First-principles data

With HSE06 (partly with r2SCAN force constants) + T-matrix and Boltzmann transport, we obtain for W on C's site in 4H-SiC [P63mc] (4H polytype, hexagonal (h) C site, charge +3, 1 unpaired electron, W relaxed off the site, like an interstitial beside a vacancy, no free-carrier scattering, averaged over directions) (remark: the same calculation in r2SCAN missed its lab check on dopants that give free carriers; the defect's scattering is probably a little low; leaves out scattering by the defect's spin or reorientation; rough, as it's largely extrapolated to long waves; from a small supercell, whose images affect the defect strongly) a lattice thermal conductivity at 300 K for a defect concentration of 1 × 10²¹ cm⁻³ of 26.2 W/(m·K).